Computed values

[HSE06 on r²SCAN geometries] BP (F-43m) with Si on 1.56% of the P sites (6.7×10²⁰ cm⁻³), periodic array of neutral dopants, at the undoped r2SCAN lattice, no spin-orbit coupling (remark: not checked against measurements): rms hole–defect scattering matrix element of the dopant multiplied by supercell volume Ω, for q = 0.60 Å⁻¹ at 0.33 eV from the valence band maximum = 32 eV Å³
[HSE06 on r²SCAN geometries] InSb (F-43m) with Mg on 6.25% of the In sites (9.0×10²⁰ cm⁻³), periodic array of neutral dopants, at the undoped r2SCAN+rVV10 lattice, no spin-orbit coupling (remark: not checked against measurements): rms hole–defect scattering matrix element of the dopant multiplied by supercell volume Ω, for q = 0.68 Å⁻¹ at 0.27 eV from the valence band maximum = 29 eV Å³
[r²SCAN] F-43m SiGe with [Cd_Ge] = 1.5×10²¹ cm⁻³ (6.25% of Ge sites), ordered alloy, periodic dopants in charge state q = 0, undoped lattice parameters from r2SCAN, w/o SOC (remark: not checked against measurements): rms hole–defect scattering matrix element of the dopant multiplied by supercell volume Ω, for q = 0.80 Å⁻¹ at 0.36 eV from the valence band maximum = 220 eV Å³